Computed values

amorphous InGaZnO4 with a low mass density of 5.24 g cm⁻³, Ga atom (with a share of the trapped electrons; neighbours O at 1.85, 1.91 and 1.93 Å; nearest metal In at 2.60 Å; 2.54 Å from the defect) at interstitial H (charge -1; as a hydroxyl; nearest metals Ga at 2.5 Å, In at 2.6 Å, In at 2.8 Å, In at 2.8 Å and In at 3.1 Å) / r2SCAN ΔSCF (remark: not checked against measurements; a learned potential made the glass; metals trap two of the electrons, and in HSE06 such forms are almost never as stable as charge +1; without the cell's charged background, about 0.2 eV higher per unit of positive charge) / core-level Ga 2p binding-energy shift (relative to its element's mean in the defect-free film): -0.13 eV